Calculated properties

compound  space group  theory  remark  result
Ba3Mo2O9  R-3c, no. 167  GAM  -  hole mass (harmonic mean over directions) 7.446 m_e
Sr2CaIn4O9  R32  N12  doubtful  hole mass (harmonic mean over directions) 1.660 m_e
SnGe5Se3Te3  Cm, no. 8  DFT-r2SCAN  doubtful: the gap is so narrow that the bands may be inverted  hole mass (harmonic mean over directions) 0.072 m_e
In2Ga2AlSb5  I-4m2  DFT-r2SCAN  -  hole mass (harmonic mean over directions) 0.072 m_e
MgZnAl4O8  Amm2  DFT-PBEsol  -  hole mass (harmonic mean over directions) 1.959 m_e; shear modulus (Hill average) 98.86 GPa; Young's modulus (Hill average) 256.8 GPa; highest zone-centre vibration of the computed cell 768.2 cm⁻¹; energy of mixing from MgAl2O4 and ZnAl2O4 in the Cmcm structure -0.109 meV/atom; Poisson's ratio (Hill average) 0.299
ZrAuGa  F-43m  r2SCAN+SOC  -  hole mass (harmonic mean over directions) 0.545 m_e
Cs2In2As2O  C2/m, no. 12  SCAN  doubtful  hole mass (harmonic mean over directions) 0.662 m_e
AgAlS2O8  C2/m  HLE17  doubtful  hole mass (harmonic mean over directions) 3.379 m_e
AsSeCl  P3m1, no. 156  DFT (LDA)  -  hole mass (harmonic mean over directions) 0.781 m_e
BaSr3O8  Immm, no. 71  DFT-PBEsol  -  hole mass (harmonic mean over directions) 2.458 m_e; highest zone-centre vibration of the computed cell 934.5 cm⁻¹
SiAsS  P-1  rev-vdW-DF2  -  hole mass (harmonic mean over directions) 0.856 m_e
InTaOBr4  C2, no. 5  DFT-PBEsol  -  hole mass (harmonic mean over directions) 0.464 m_e